hydroxylated bixbyite In2O3(111) with 3.4 bridging OH per nm², etch step *In + *OH + HF(g) → *In-F + H2O(g) (HF turning OH into H2O), 1.78 nm² cell; r2SCAN+rVV10; In-F distance in the product between the atoms that were meant to bond 3.32 Å